First-principles data

formula	symmetry	case	functional	computed widest band gap in the vicinity of the Fermi level [eV]	computed E_gap (HOMO-LUMO) [eV]
GaAlAs2	P1	neutral Kr interstitial, 24-atom cell	HSEsol	0.573	0.573